ClSV (space group No. 9) was studied in HSE06, where its computed electronic band gap equals 1.7 eV.
Within GW (G0W0@HSE06), BF<sub>4</sub>O<sub>44</sub>PPt<sub>12</sub>S<sub>10</sub> (space group No. 3) (start: HSE06) is found to have a computed electronic band gap of 3.2 eV.
SrScSiBO6 (space group P21/c) was studied in DD-r²SCANH with spin-orbit coupling, where its computed electronic band gap equals 8.0 eV.
Within r²SCAN+rVV10, GeSe<sub>6</sub>Y<sub>2</sub>Zr (space group No. 11) (spin-restricted) is found to have a computed electronic band gap of 0.1 eV.